Calculated properties

## rearranged form of amorphous HfO2 with F, then modified (added HF: 1.7 per nm²), recoil ejection of HfF from the surface, kick along the outward normal to the group HfF as a whole, which has 4 Hf-F and 1 Hf-O bonds to the surface and whose Hf lies 1.84 Å below the highest atom, 1.19 nm² cell at 0 K
r2SCAN results
remark: a learned potential made the glass
mean length of its Hf–F bonds with the surface prior to the kick: 2.09 Å
Hf–O bond length to the surface before the recoil: 1.95 Å
Hf-F bond length within the group before the kick: 1.90 Å
sum of Bader charges over the group's atoms prior to recoil: 2.02 e
initial Bader charge of the Hf recoil atom: 2.71 e
avg. Bader charge (bonded F neighbors, pre-kick): -0.74 e